When the model's 16 Hf atoms bonded to seven O in the amorphous HfO2 in a stack of HfO2 on GaN(0001) is calculated with PBEsol on HSE06 geometries (remark: atoms' shifts narrowly missed their lab check; one small model of the interface; the frozen core made Hf's shifts 21% too large in test molecules), the average initial-state hafnium 4f core-level binding energy shift with respect to the mean line position within the amorphous HfO$_{2}$ is 0.05 eV, the lowest initial-state shift ΔE$_{B}$ of the Hf 4f level relative to its mean in the interior of the amorphous HfO$_{2}$ is -0.60 eV and the highest initial-state contribution to the hafnium 4f binding-energy shift relative to the mean line inside the a-HfO$_{2}$ is 0.76 eV.

When the model's 35 Hf atoms bonded to seven O in the orthorhombic Hf0.5Zr0.5O2 in a stack of orthorhombic Hf$_{0.5}$Zr$_{0.5}$O$_{2}$ thin film between (111)-oriented TiN electrodes, with 5.6 additional oxygen atoms per square nanometer is calculated with PBEsol on r²SCAN geometries (remark: atoms' shifts narrowly missed their lab check; one small model of the interface; the oxide has a head-to-head domain wall; the shift's zero is unsure by a few tenths of an eV; the frozen core made Hf's shifts 21% too large in test molecules), the mean initial-state Hf 4f binding-energy shift (relative to the mean line 3 to 5.5 Å from the metal in the orthorhombic Hf0.5Zr0.5O2) is 0.11 eV, the lowest initial-state Hf 4f binding-energy shift (relative to the mean line 3 to 5.5 Å from the metal in the orthorhombic Hf0.5Zr0.5O2) is -0.21 eV and the highest initial-state Hf 4f binding-energy shift (relative to the mean line 3 to 5.5 Å from the metal in the orthorhombic Hf0.5Zr0.5O2) is 0.45 eV.

We ran PBEsol on r²SCAN geometries on the model's 20 Hf atoms bonded to six O in the amorphous HfO2 in a stack of W(110)/a-HfO$_{2}$/W(110) (remark: atoms' shifts narrowly missed their lab check; one small model of the interface; the stack has a lower, rebuilt form; the shift's zero is unsure by a few tenths of an eV; the frozen core made Hf's shifts 21% too large in test molecules) and found that its average initial-state Hf 4f core-level shift relative to the mean line in amorphous HfO$_{2}$ 3 to 5.5 Å from the metal is -0.10 eV, its lowest initial-state Hf 4f chemical shift referenced to the mean peak position in amorphous HfO$_{2}$ between 3 and 5.5 Å from the metal is -0.66 eV and its highest initial-state Hf 4f chemical shift referenced to the mean peak position in amorphous HfO$_{2}$ between 3 and 5.5 Å from the metal is 0.59 eV.

When the model's 17 Hf atoms bonded to six O in the amorphous HfO2 in a stack of HfO2 on Si(001) is calculated with PBEsol on HSE06 geometries (remark: atoms' shifts narrowly missed their lab check; one small model of the interface; the frozen core made Hf's shifts 21% too large in test molecules), the average initial-state hafnium 4f core-level binding energy shift with respect to the mean line position within the amorphous HfO$_{2}$ is -0.06 eV, the lowest initial-state shift ΔE$_{B}$ of the Hf 4f level relative to its mean in the interior of the amorphous HfO$_{2}$ is -0.48 eV and the highest initial-state contribution to the hafnium 4f binding-energy shift relative to the mean line inside the a-HfO$_{2}$ is 0.29 eV.

We ran PBEsol on HSE06 geometries on the model's 2 Hf atoms bonded to six O in the orthorhombic HfO2 in a stack of orthorhombic HfO2(100) on amorphous Al2O3 (remark: atoms' shifts narrowly missed their lab check; one small model of the interface; the frozen core made Hf's shifts 21% too large in test molecules) and found that its mean initial-state Hf 4f binding-energy shift (relative to the mean line inside the orthorhombic HfO2) is -0.34 eV, its lowest initial-state Hf 4f binding-energy shift (relative to the mean line inside the orthorhombic HfO2) is -0.43 eV and its highest initial-state Hf 4f binding-energy shift (relative to the mean line inside the orthorhombic HfO2) is -0.25 eV.

When the model's 6 Hf atoms bonded to five O and one As in the amorphous HfO2 in a stack of HfO$_{2}$ on (110)-oriented GaAs is calculated with PBEsol on HSE06 geometries (remark: atoms' shifts narrowly missed their lab check; one small model of the interface; the frozen core made Hf's shifts 21% too large in test molecules), the average initial-state hafnium 4f core-level binding energy shift with respect to the mean line position within the amorphous HfO$_{2}$ is 0.13 eV, the lowest initial-state shift ΔE$_{B}$ of the Hf 4f level relative to its mean in the interior of the amorphous HfO$_{2}$ is 0.01 eV and the highest initial-state contribution to the hafnium 4f binding-energy shift relative to the mean line inside the a-HfO$_{2}$ is 0.25 eV.

When the model's 2 Hf atoms bonded to eight O in the monoclinic HfO2(010) in a stack of monoclinic HfO2(010) between TiN(001) electrodes with 3.7 more O per nm² is calculated with PBEsol on r²SCAN geometries (remark: atoms' shifts narrowly missed their lab check; one small model of the interface; the shift's zero is unsure by a few tenths of an eV; the frozen core made Hf's shifts 21% too large in test molecules), the mean ΔE$_{B}$(Hf 4f) (initial state, relative to mean E$_{B}$ at 3–5.5 Å from the metal in monoclinic HfO$_{2}$(010)) is 0.43 eV, the minimum Hf 4f initial-state CLS relative to the average binding energy 3 to 5.5 Å from the metal in m-HfO$_{2}$(010) is 0.43 eV and the highest Hf 4f binding-energy shift in the initial-state approximation, referenced to the average 3–5.5 Å from the metal in monoclinic HfO$_{2}$(010) is 0.43 eV.

When the model's 15 Hf atoms bonded to six O in the amorphous HfSiO4 in a stack of HfSiO4 on Si(001) is calculated with PBEsol on HSE06 geometries (remark: atoms' shifts narrowly missed their lab check; one small model of the interface; the frozen core made Hf's shifts 21% too large in test molecules), the average initial-state hafnium 4f core-level binding energy shift with respect to the mean line position within the amorphous HfSiO$_{4}$ is 0.07 eV, the lowest initial-state shift ΔE$_{B}$ of the Hf 4f level relative to its mean in the interior of the amorphous HfSiO$_{4}$ is -0.69 eV and the highest initial-state contribution to the hafnium 4f binding-energy shift relative to the mean line inside the a-HfSiO$_{4}$ is 0.67 eV.

We ran PBEsol on r²SCAN geometries on the model's 20 Hf atoms bonded to seven O in the orthorhombic Hf0.5Zr0.5O2 in a stack of W(001)/o-Hf$_{0.5}$Zr$_{0.5}$O$_{2}$/W(001) capacitor (remark: atoms' shifts narrowly missed their lab check; one small model of the interface; the shift's zero is unsure by a few tenths of an eV; the frozen core made Hf's shifts 21% too large in test molecules) and found that its mean initial-state Hf 4f binding-energy shift (relative to the mean line 3 to 5.5 Å from the metal in the orthorhombic Hf0.5Zr0.5O2) is -0.04 eV, its lowest initial-state Hf 4f binding-energy shift (relative to the mean line 3 to 5.5 Å from the metal in the orthorhombic Hf0.5Zr0.5O2) is -0.46 eV and its highest initial-state Hf 4f binding-energy shift (relative to the mean line 3 to 5.5 Å from the metal in the orthorhombic Hf0.5Zr0.5O2) is 0.29 eV.

We ran PBEsol on HSE06 geometries on the model's 3 Hf atoms bonded to eight O in the amorphous HfO2 in a stack of HfO2 on In-terminated InP(001) (remark: atoms' shifts narrowly missed their lab check; one small model of the interface; the frozen core made Hf's shifts 21% too large in test molecules) and found that its average initial-state hafnium 4f core-level binding energy shift with respect to the mean line position within the amorphous HfO$_{2}$ is 0.01 eV, its lowest initial-state shift ΔE$_{B}$ of the Hf 4f level relative to its mean in the interior of the amorphous HfO$_{2}$ is 0.00 eV and its highest initial-state contribution to the hafnium 4f binding-energy shift relative to the mean line inside the a-HfO$_{2}$ is 0.02 eV.

We ran PBEsol on r²SCAN geometries on the model's 7 Hf atoms bonded to six O and one N in the amorphous HfO2 in a stack of amorphous HfO2 between TaN(001) electrodes (remark: atoms' shifts narrowly missed their lab check; one small model of the interface; the shift's zero is unsure by a few tenths of an eV; the frozen core made Hf's shifts 21% too large in test molecules) and found that its average initial-state Hf 4f core-level shift relative to the mean line in amorphous HfO$_{2}$ 3 to 5.5 Å from the metal is -0.20 eV, its lowest initial-state Hf 4f chemical shift referenced to the mean peak position in amorphous HfO$_{2}$ between 3 and 5.5 Å from the metal is -0.49 eV and its highest initial-state Hf 4f chemical shift referenced to the mean peak position in amorphous HfO$_{2}$ between 3 and 5.5 Å from the metal is 0.20 eV.

When the model's 2 Hf atoms bonded to six O and one N in the amorphous HfO2 in a stack of metal-insulator-metal stack of amorphous HfO$_{2}$ and amorphous SiO$_{2}$ with TiN(001) electrodes (oxygen excess of 1.7 nm⁻²) is calculated with PBEsol on r²SCAN geometries (remark: atoms' shifts narrowly missed their lab check; one small model of the interface; the shift's zero is unsure by a few tenths of an eV; the frozen core made Hf's shifts 21% too large in test molecules), the average initial-state Hf 4f core-level shift relative to the mean line in amorphous HfO$_{2}$ 3 to 5.5 Å from the metal is -0.18 eV, the lowest initial-state Hf 4f chemical shift referenced to the mean peak position in amorphous HfO$_{2}$ between 3 and 5.5 Å from the metal is -0.41 eV and the highest initial-state Hf 4f chemical shift referenced to the mean peak position in amorphous HfO$_{2}$ between 3 and 5.5 Å from the metal is 0.06 eV.

We ran PBEsol on HSE06+D3(BJ) geometries on the model's 2 Hf atoms bonded to eight O in the amorphous HfO2 in a stack of a-HfO$_{2}$ on monolayer WSe$_{2}$ (remark: atoms' shifts narrowly missed their lab check; one small model of the interface; the frozen core made Hf's shifts 21% too large in test molecules) and found that its average initial-state hafnium 4f core-level binding energy shift with respect to the mean line position within the amorphous HfO$_{2}$ is 0.12 eV, its lowest initial-state shift ΔE$_{B}$ of the Hf 4f level relative to its mean in the interior of the amorphous HfO$_{2}$ is -0.20 eV and its highest initial-state contribution to the hafnium 4f binding-energy shift relative to the mean line inside the a-HfO$_{2}$ is 0.45 eV.

When the model's 5 Hf atoms bonded to five O and one Al in the amorphous HfO2 in a stack of amorphous HfO$_{2}$ capacitor with Ti$_{3}$AlC(001) electrodes is calculated with PBEsol on r²SCAN geometries (remark: atoms' shifts narrowly missed their lab check; one small model of the interface; the stack's own moments are left out; the shift's zero is unsure by a few tenths of an eV; the frozen core made Hf's shifts 21% too large in test molecules), the average initial-state Hf 4f core-level shift relative to the mean line in amorphous HfO$_{2}$ 3 to 5.5 Å from the metal is -0.37 eV, the lowest initial-state Hf 4f chemical shift referenced to the mean peak position in amorphous HfO$_{2}$ between 3 and 5.5 Å from the metal is -0.81 eV and the highest initial-state Hf 4f chemical shift referenced to the mean peak position in amorphous HfO$_{2}$ between 3 and 5.5 Å from the metal is 0.18 eV.